Calculated properties

## clean Ru(0001), methoxo(methyl)bis(methylcyclopentadienyl)hafnium adsorbed on a full inhibitor layer of bis(dimethylamino)dimethylsilane (bound by SiMe2(NMe2)2 → SiC6H17N2* + ½ H2; 1.9 per nm²), lateral cell area: 1.57 nm²
r2SCAN+rVV10 results
nearest-neighbor distance from the molecule's C to inhibitor H: 2.47 angstrom
vertical position of the precursor's Hf atom relative to the topmost non-hydrogen atom of the unperturbed layer, positive above: 2.1 angstrom
net Bader charge of the adsorbed molecule: -0.01 e

## clean W(110), tricarbonyl(trimethylenemethane)ruthenium adsorbed on a full inhibitor layer of butanal (bound by butanal → C4H7O* + ½ H2; 4.0 per nm²), lateral cell area: 1.48 nm²
r2SCAN+rVV10 results
nearest-neighbor distance from the molecule's C to inhibitor H: 2.63 angstrom
vertical position of the precursor's Ru atom relative to the topmost non-hydrogen atom of the unperturbed layer, positive above: 2.3 angstrom
net Bader charge of the adsorbed molecule: -0.01 e

## a-SiO$_2$ with a surface OH coverage of 4.1 per nm², (benzene)(1,3-cyclohexadiene)ruthenium adsorbed on a full inhibitor layer of (dimethylamino)trimethylsilane (bound by SiMe3(NMe2) + H* → SiC3H9* + C2H7N; 2.8 per nm²), less one molecule per cell,, lateral cell area: 1.45 nm²
r2SCAN+rVV10 results
remark: one patch of a glass that a learned potential made; the slab has a lower form
nearest-neighbor distance from the molecule's C to inhibitor H: 2.61 angstrom
vertical position of the precursor's Ru atom relative to the topmost non-hydrogen atom of the unperturbed layer, positive above: 0.7 angstrom
net Bader charge of the adsorbed molecule: 0.01 e

## bare Cu(111), (cyclopentadienyl)tris(dimethylamido)hafnium adsorbed on a full inhibitor layer of benzotriazole (bound by benzotriazole → C6H4N3* + ½ H2; 4.7 per nm²), less one molecule per cell,, 1.48 nm² cell
r2SCAN+rVV10 results
nearest-neighbor distance from the molecule's C to inhibitor H: 2.47 angstrom
vertical position of the precursor's Hf atom relative to the topmost non-hydrogen atom of the unperturbed layer, positive above: 2.6 angstrom
net Bader charge of the adsorbed molecule: -0.01 e